Computed values

B3LYP-D4/C-PCM run on second intermediate in the aqueous cleavage of the Zn-O bond of Zn(OH)(H2O)2-OGa(OH)2(H2O) (a cluster model of an oxide of In, Ga, Zn or Sn, such as IGZO or ITO) by HF2⁻, 3 further explicit waters, etchant at 1 mol/L, a path on which the metal first binds the new group; at this point: with the bond whole and a new group other than water on the metal finished: length of the Zn–O bond to the leaving group = 1.981 angstrom
B3LYP-D4/C-PCM run on the intermediate in the aqueous cleavage of the Zn-O bond of Zn(OH)(H2O)2-OZn(OH)(H2O)2 (a cluster model of an oxide of In, Ga, Zn or Sn, such as IGZO or ITO) by HF2⁻ with NH4⁺, 3 further explicit waters, etchant at 1 mol/L, its parts already together, a path on which the metal first binds the new group; at this point: with the bond whole and a new group other than water on the metal finished: length of the Zn–O bond to the leaving group = 1.961 angstrom, d(Zn–F) of the new bond = 1.977 angstrom, angle between the newly formed bond and the leaving-group bond = 106 °
B3LYP-D4/C-PCM run on intermediate in the aqueous cleavage of the Zn-O bond of Zn(OH)(H2O)2-OZn(OH)(H2O)2 (a cluster model of an oxide of In, Ga, Zn or Sn, such as IGZO or ITO) by HF with H3O⁺, 3 further explicit waters, etchant at 1 mol/L, its parts already together, a path on which the metal first binds the new group; at this point: with the bond whole and a new group other than water on the metal finished: length of the Zn–O bond to the leaving group = 2.008 angstrom, d(Zn–F) of the new bond = 1.918 angstrom, angle between the newly formed bond and the leaving-group bond = 108 °
B3LYP-D4/C-PCM run on second transition state in the aqueous cleavage of the Zn-O bond of Zn(OH)(H2O)2-OIn(OH)2(H2O) (a cluster model of an oxide of In, Ga, Zn or Sn, such as IGZO or ITO) by HF2⁻, 3 further explicit waters, etchant at 1 mol/L, a path on which the metal first binds the new group; at this point: Zn-F forms finished: length of the Zn–O bond to the leaving group = 1.971 angstrom, magnitude of the unstable-mode frequency = 99 1/cm, forming Zn–F bond distance = 2.570 angstrom, angle between the incoming and leaving groups at the reaction center = 88 °